amorphous InGaZnO4 (cooled at 270 K/ps), In atom (neighbours O at 2.10, 2.11, 2.12, 2.12 and 2.29 Å; nearest metal Ga at 3.33 Å; 2.24 Å from the defect) at an O vacancy (charge +2; the missing O was bonded to 3 In and 1 Ga; nearest metals In at 2.0 Å, In at 2.2 Å, Ga at 2.8 Å, In at 2.8 Å and In at 3.5 Å) by HSE06 on r2SCAN geometries (remark: such values missed their lab check, which had only other elements; a learned potential made the glass; the structure isn't a minimum in HSE06; includes a lasting rearrangement of the glass) => ¹¹⁵In NMR quadrupolar coupling parameter C_Q 183 MHz, quadrupolar asymmetry parameter ηQ 0.86
amorphous In-Ga-Zn oxide (In:Ga:Zn = 4:2:3), In atom (bonded to 6 O at 2.04 to 2.30 Å), defect-free, quenched sample 6 by r2SCAN with semicore states (remark: such values missed their lab check, which had only other elements; a learned potential made the glass; the sign means little, as η is near 1) => ¹¹⁵In NMR quadrupolar coupling parameter C_Q 258 MHz
amorphous In-Ga-Zn oxide (In:Ga:Zn = 3:1:2), In atom (bonded to 6 O; 3.29 Å from the defect) at an O vacancy (charge 0; the missing O was bonded to 2 In and 1 Ga; nearest metals In at 1.7 Å, In at 1.9 Å, Ga at 2.3 Å, In at 3.3 Å and In at 3.7 Å) by HSE06 on r2SCAN geometries (remark: such values missed their lab check, which had only other elements; a learned potential made the glass; it may ionize in a larger cell) => ¹¹⁵In NMR quadrupolar coupling parameter C_Q -125 MHz
amorphous In-Ga-Zn oxide (In:Ga:Zn = 2:1:1), In atom (bonded to 6 O; 3.98 Å from the defect) at an O vacancy holding one H (charge -1; as H on metal; the missing O was bonded to 2 Ga and 1 Zn; nearest metals Ga at 1.7 Å, Ga at 1.9 Å, Zn at 2.4 Å, Ga at 2.6 Å and Ga at 3.7 Å) by HSE06 on r2SCAN geometries (remark: such values missed their lab check, which had only other elements; a learned potential made the glass; the structure isn't a minimum in HSE06; metals trap two of the electrons, and in HSE06 such forms are almost never as stable as charge +1) => ¹¹⁵In NMR quadrupolar coupling parameter C_Q -135 MHz
non-crystalline In2O3, In atom (with a share of the trapped electrons; neighbours O at 2.12, 2.15, 2.28, 2.28 and 2.44 Å; nearest metal In at 3.09 Å; 2.09 Å from the defect) at an O vacancy (charge 0; the missing O was bonded to 3 In; nearest metals In at 1.7 Å, In at 2.1 Å, In at 2.3 Å, In at 3.3 Å and In at 4.0 Å) by DFT-r2SCAN (remark: such values missed their lab check, which had only other elements; a learned potential made the glass; the structure isn't a minimum in HSE06; it may ionize in a larger cell) => ¹¹⁵In NMR quadrupolar coupling parameter C_Q -272 MHz, quadrupolar asymmetry parameter ηQ 0.84
amorphous In-Ga-Zn oxide (In:Ga:Zn = 10:1:1), In atom (bonded to 4 O and 1 H; to 4 O without the defect; 2.28 Å from the defect) at interstitial H (charge -1; as H on metal; nearest metals In at 1.9 Å, In at 2.3 Å, In at 2.9 Å, Ga at 3.1 Å and Ga at 3.4 Å) by LAK on r2SCAN geometries (remark: such values missed their lab check, which had only other elements; a learned potential made the glass; usually not the lowest form at this charge) => ¹¹⁵In NMR quadrupolar coupling parameter C_Q -155 MHz
amorphous In-Ga-Zn-O (In:Ga:Zn = 1:3:2), In atom (bonded to 5 O at 2.08 to 2.30 Å), defect-free, quenched sample 7 by LAK on r2SCAN geometries (remark: such values missed their lab check, which had only other elements; a learned potential made the glass) => ¹¹⁵In NMR quadrupolar coupling parameter C_Q 170 MHz
amorphous In-Ga-Zn-O (In:Ga:Zn = 3:1:1), In atom (bonded to 5 O; 3.15 Å from the defect) at an O vacancy holding two H (charge 0; as two H on metals; the missing O was bonded to 3 In and 1 Ga; nearest metals Ga at 1.8 Å, In at 2.3 Å, In at 2.7 Å, In at 2.7 Å and In at 3.4 Å) by LAK on r2SCAN geometries (remark: such values missed their lab check, which had only other elements; a learned potential made the glass) => ¹¹⁵In NMR quadrupolar coupling parameter C_Q -187 MHz
amorphous In-Ga-Zn-O (In:Ga:Zn = 1:3:6), In atom (bonded to 5 O; 3.92 Å from the defect) at an O vacancy (charge +2; the missing O was bonded to 1 In and 2 Zn; nearest metals In at 2.3 Å, Zn at 2.6 Å, Zn at 2.9 Å, Zn at 2.9 Å and Zn at 3.1 Å) by LAK on r2SCAN geometries (remark: such values missed their lab check, which had only other elements; a learned potential made the glass) => ¹¹⁵In NMR quadrupolar coupling parameter C_Q 234 MHz
amorphous In-Ga-Zn oxide (In:Ga:Zn = 4:1:1), In atom (bonded to 6 O; 3.77 Å from the defect) at an O vacancy holding one H (charge -1; as H on metal; the missing O was bonded to 2 In, 1 Ga and 1 Zn; nearest metals Zn at 1.8 Å, In at 1.8 Å, Zn at 2.5 Å, In at 2.7 Å and In at 3.5 Å) by LAK on r2SCAN geometries (remark: such values missed their lab check, which had only other elements; a learned potential made the glass; it may ionize in a larger cell; metals trap two of the electrons, and in HSE06 such forms are almost never as stable as charge +1) => ¹¹⁵In NMR quadrupolar coupling parameter C_Q -165 MHz
amorphous In-Ga-Zn-O (In:Ga:Zn = 2:2:1), In atom (bonded to 5 O; 3.26 Å from the defect) at interstitial H (charge -1; as a hydroxyl; nearest metals Ga at 2.4 Å, In at 2.4 Å, Zn at 2.5 Å, Zn at 2.7 Å and In at 3.1 Å) by HSE06 on r2SCAN geometries (remark: such values missed their lab check, which had only other elements; a learned potential made the glass; metals trap two of the electrons, and in HSE06 such forms are almost never as stable as charge +1; includes a lasting rearrangement of the glass) => ¹¹⁵In NMR quadrupolar coupling parameter C_Q -313 MHz
amorphous In-Ga-Zn-O (In:Ga:Zn = 1:1:2), In atom (bonded to 6 O; 3.97 Å from the defect) at an O vacancy (charge +2; the missing O was bonded to 2 Ga and 1 Zn; nearest metals Ga at 2.1 Å, Zn at 2.4 Å, Zn at 3.1 Å, Ga at 3.2 Å and Zn at 3.5 Å) by DFT-r2SCAN (remark: such values missed their lab check, which had only other elements; a learned potential made the glass) => ¹¹⁵In NMR quadrupolar coupling parameter C_Q -309 MHz, quadrupolar asymmetry parameter ηQ 0.62